First-principles data

HSE06 predicts that rhombohedral LaAlO3 in R-3c has a formation energy of -3.50 eV per atom. Measurements on it find a formation enthalpy of -1801.6 kJ/mol, or -3.7345 eV/atom (perovskite, 298 K).